Calculated properties

With r²SCAN, we obtain for LiYZnAs2 in P3m1, trigonal a r2SCAN electronic dielectric constant of 12.31.
With r²SCAN, we obtain for Pb7Ti4Sn3O21 in R3, rhombohedral a r2SCAN electronic dielectric constant of 6.18.
Calculations on MgGeF6 in R-3, rhombohedral with r²SCAN yield a r2SCAN electronic dielectric constant of 2.00.
As measured, GaN (wurtzite, P63mc) has an electronic permittivity of 5.35 (high-frequency). With r²SCAN, we obtain for 4H-GaN in P63mc, hexagonal a r2SCAN electronic dielectric constant of 5.49.
With r²SCAN, we obtain for NaCd2AlTe4 in Pmn21 a r2SCAN electronic dielectric constant of 6.15.
With r²SCAN, we obtain for SbTeI in C2/m a r2SCAN electronic dielectric constant of 10.53.
When BP (F-43m) is measured, the electronic permittivity is 8.6 (zincblende). Calculations on zinc-blende BP with r²SCAN yield a r2SCAN electronic dielectric constant of 8.74.
With r²SCAN, we obtain for Ga3Mo2S7 in P-6, hexagonal a r2SCAN electronic dielectric constant of 7.95.
Calculations on La4As2O4S5 in P1, triclinic with r²SCAN yield a r2SCAN electronic dielectric constant of 7.00.
Calculations on CdGeN2 in I-42d, tetragonal with r²SCAN yield a r2SCAN electronic dielectric constant of 6.32.
Calculations on HgAsP in R3m, rhombohedral with r²SCAN yield a r2SCAN electronic dielectric constant of 13.04.
With r²SCAN, we obtain for ZnInAl2As3Se in R3m, rhombohedral a r2SCAN electronic dielectric constant of 8.58.